crystal & space group & functional & result \\
\hline
Li2ThBr6 & P-31m & r2SCAN+rVV10 & Th quadrupolar coupling magnitude 797 MHz; maximum thorium nuclear quadrupole resonance (NQR) frequency 239 MHz; electric field gradient V$_{zz}$ at Br 3.24 ×10²¹ V/m²; bromine electric field gradient (EFG) asymmetry parameter 0.39; Br quadrupolar coupling magnitude 24.2 MHz; maximum bromine nuclear quadrupole resonance (NQR) frequency 12.4 MHz \\
BaAlNbO$_{5}$ & C2/c, no. 15 & DFT-r2SCAN & Al quadrupolar coupling magnitude 2.20 MHz; maximum aluminum nuclear quadrupole resonance (NQR) frequency 0.617 MHz; electric field gradient V$_{zz}$ at Nb 7.74 ×10²¹ V/m²; niobium electric field gradient (EFG) asymmetry parameter 0.69; Nb quadrupolar coupling magnitude 59.9 MHz; maximum niobium nuclear quadrupole resonance (NQR) frequency 9.59 MHz \\
RbSrInBr$_{6}$ & P$\bar{3}$1c, no. 163 & r2SCAN+rVV10 & Sr quadrupolar coupling magnitude 17.3 MHz; maximum strontium nuclear quadrupole resonance (NQR) frequency 2.89 MHz; electric field gradient V$_{zz}$ at In -0.69 ×10²¹ V/m²; indium electric field gradient (EFG) asymmetry parameter 0.00; In quadrupolar coupling magnitude 13.0 MHz; maximum indium nuclear quadrupole resonance (NQR) frequency 2.16 MHz \\
VPt9In2 & P4/mmm & DFT-r2SCAN & In quadrupolar coupling magnitude 24.9 MHz; maximum indium nuclear quadrupole resonance (NQR) frequency 4.14 MHz \\
C$_{16}$H$_{24}$Cl$_{2}$N$_{2}$O$_{4}$ & P$\bar{1}$, no. 2 & r2SCAN+rVV10 & Cl quadrupolar coupling magnitude 66.9 MHz; maximum chlorine nuclear quadrupole resonance (NQR) frequency 33.5 MHz \\
NaBaInTe$_{3}$ & P2$_{1}$/m, no. 11 & r2SCAN+rVV10 & Ba quadrupolar coupling magnitude 27.4 MHz; maximum barium nuclear quadrupole resonance (NQR) frequency 13.9 MHz; electric field gradient V$_{zz}$ at In 6.43 ×10²¹ V/m²; indium electric field gradient (EFG) asymmetry parameter 0.92; In quadrupolar coupling magnitude 120 MHz; maximum indium nuclear quadrupole resonance (NQR) frequency 18.6 MHz \\
NaPdH$_{2}$ & P4/mmm, no. 123 & DFT-r2SCAN & Pd quadrupolar coupling magnitude 148 MHz; maximum palladium nuclear quadrupole resonance (NQR) frequency 44.4 MHz; electric field gradient V$_{zz}$ at H 0.89 ×10²¹ V/m²; hydrogen electric field gradient (EFG) asymmetry parameter 0.03; H quadrupolar coupling magnitude 0.062 MHz; maximum hydrogen nuclear quadrupole resonance (NQR) frequency 0.047 MHz \\
Cu$_{2}$InGaTe$_{2}$Se$_{2}$ & C2, no. 5 & r2SCAN+rVV10 & Ga quadrupolar coupling magnitude 5.81 MHz; maximum gallium nuclear quadrupole resonance (NQR) frequency 2.90 MHz; electric field gradient V$_{zz}$ at Te -26.1 ×10²¹ V/m²; tellurium electric field gradient (EFG) asymmetry parameter 0.80; electric field gradient V$_{zz}$ at Se -16.3 ×10²¹ V/m²; selenium electric field gradient (EFG) asymmetry parameter 0.57 \\
LiSr$_{3}$RuO$_{6}$ & R$\bar{3}$c, no. 167 & DFT-r2SCAN & Sr quadrupolar coupling magnitude 35.1 MHz; maximum strontium nuclear quadrupole resonance (NQR) frequency 5.45 MHz; electric field gradient V$_{zz}$ at Ru -0.95 ×10²¹ V/m²; ruthenium electric field gradient (EFG) asymmetry parameter 0.00; Ru quadrupolar coupling magnitude 10.5 MHz; maximum ruthenium nuclear quadrupole resonance (NQR) frequency 3.16 MHz \\
ZrAg$_{3}$In & Cmcm, no. 63 & DFT-r2SCAN & In quadrupolar coupling magnitude 217 MHz; maximum indium nuclear quadrupole resonance (NQR) frequency 36.1 MHz \\
Y$_{3}$Rh$_{9}$Sn$_{3}$B$_{2}$ & P$\bar{6}$2m, no. 189 & DFT-r2SCAN & B quadrupolar coupling magnitude 0.532 MHz; maximum boron nuclear quadrupole resonance (NQR) frequency 0.266 MHz \\
LaPtZn2 & Cmcm & DFT-r2SCAN & Zn quadrupolar coupling magnitude 5.03 MHz; maximum zinc nuclear quadrupole resonance (NQR) frequency 1.33 MHz \\
Co4InGe6 & I-42m & DFT-r2SCAN & In quadrupolar coupling magnitude 231 MHz; maximum indium nuclear quadrupole resonance (NQR) frequency 38.4 MHz \\
InAl$_{2}$Ge$_{2}$ & P$\bar{3}$m1, no. 164 & DFT-r2SCAN & Al quadrupolar coupling magnitude 3.09 MHz; maximum aluminum nuclear quadrupole resonance (NQR) frequency 0.928 MHz; electric field gradient V$_{zz}$ at Ge 4.29 ×10²¹ V/m²; germanium electric field gradient (EFG) asymmetry parameter 0.00; Ge quadrupolar coupling magnitude 20.3 MHz; maximum germanium nuclear quadrupole resonance (NQR) frequency 3.39 MHz \\
Sc2MnFe3 & P63/mmc & DFT-r2SCAN & Mn quadrupolar coupling magnitude 25.2 MHz; maximum manganese nuclear quadrupole resonance (NQR) frequency 7.56 MHz; electric field gradient V$_{zz}$ at Fe -5.02 ×10²¹ V/m²; iron electric field gradient (EFG) asymmetry parameter 0.59 \\
SrPdZn$_{2}$ & R3m, no. 160 & DFT-r2SCAN & Pd quadrupolar coupling magnitude 153 MHz; maximum palladium nuclear quadrupole resonance (NQR) frequency 45.8 MHz \\
gamma-TiH & P42/mmc & DFT-r2SCAN & H quadrupolar coupling magnitude 0.0087 MHz; maximum hydrogen nuclear quadrupole resonance (NQR) frequency 0.0065 MHz \\
LaMgH5 & Cmcm & DFT-r2SCAN & Mg quadrupolar coupling magnitude 4.20 MHz; maximum magnesium nuclear quadrupole resonance (NQR) frequency 1.12 MHz \\
GaCrRhO6 & P42nm & DFT-r2SCAN & Cr quadrupolar coupling magnitude 21.1 MHz; maximum chromium nuclear quadrupole resonance (NQR) frequency 12.0 MHz; electric field gradient V$_{zz}$ at Rh 11.1 ×10²¹ V/m²; rhodium electric field gradient (EFG) asymmetry parameter 0.22 \\
SrScAu2 & P4/mmm & DFT-r2SCAN & Sc quadrupolar coupling magnitude 7.91 MHz; maximum scandium nuclear quadrupole resonance (NQR) frequency 1.69 MHz \\
Ti$_{4}$NiIr$_{3}$ & I4/mmm, no. 139 & DFT-r2SCAN & Ni quadrupolar coupling magnitude 6.08 MHz; maximum nickel nuclear quadrupole resonance (NQR) frequency 3.04 MHz \\
C$_{5}$H$_{13}$NO & P2$_{1}$/c, no. 14 & r2SCAN+rVV10 & N quadrupolar coupling magnitude 4.09 MHz; maximum nitrogen nuclear quadrupole resonance (NQR) frequency 3.36 MHz \\
ScZnAlGe$_{2}$ & P3m1, no. 156 & DFT-r2SCAN & Zn quadrupolar coupling magnitude 4.92 MHz; maximum zinc nuclear quadrupole resonance (NQR) frequency 1.48 MHz; electric field gradient V$_{zz}$ at Al -0.33 ×10²¹ V/m²; aluminum electric field gradient (EFG) asymmetry parameter 0.00; Al quadrupolar coupling magnitude 1.18 MHz; maximum aluminum nuclear quadrupole resonance (NQR) frequency 0.354 MHz \\
CaIrAs & I4$_{1}$md, no. 109 & DFT-r2SCAN & As quadrupolar coupling magnitude 44.6 MHz; maximum arsenic nuclear quadrupole resonance (NQR) frequency 24.0 MHz \\